Crystal	Symmetry	System	Method	Remark	Result
rhombohedral RuIrNi$_2$Al$_4$(11$\bar{2}$0)	R$\bar{3}$m	8.3-Å-thick slab	MACE-MPA-0 (machine-learned potential)	-	specific surface energy 1.68 J/m^2
BaRu$_2$As$_2$	-	(101) surface slab, approximately 8 Å thick, indexed in the ordered unit cell, with Sb on the outermost As sites	DFT-PBEsol	-	average distance from each atom to its closest neighbor 2.610 Å; thickness between the outermost atoms 7.216 Å; shortest interatomic distance between a substituted site and the remainder of the film 2.541 Å
Ta$_3$In	-	(110) surface slab, thickness ~7 Å, Pb replacing the outermost In atoms	DFT (r2SCAN)	-	density of electronic states g(E) within roughly 0.2 eV on either side of the Fermi level 0.827 states/eV per atom
D022 TaPd3	I4/mmm	Lu substituting for Pd (site 1 of 2), 1 in 27	DFT (r2SCAN)	-	unit-cell edge length a 3.935 Å; c 8.019 Å; average distance from the impurity site to the 12 nearest atoms 2.864 Å; relative change in volume per atom 1.801 %
CuAg3Sn2S4Se2	P1	-	PET-OMAD-S (machine-learned potential)	-	bulk modulus K 57 GPa
trigonal CsMnInCl$_6$(11$\bar{2}$0)	P312	6.5-Å-thick slab	DFT-PBEsol	-	specific surface energy 0.13 J/m^2
monoclinic CaGa$_4$O$_7$	C2/c	As$_\text{O}$ center (site 3 of 4), site fraction 1/14	DFT-PBEsol	-	total spin magnetic moment of the cell 1 μ_B; largest local magnetic moment (spin contribution) 0.368 μ_B
orthorhombic GeO$_2$ (germanium(IV) oxide)	Pna2$_1$	(100) surface plane, 5.2-Å-thick slab	WC	doubtful: it includes the strain energy of another functional's geometry	specific surface energy 0.54 J/m^2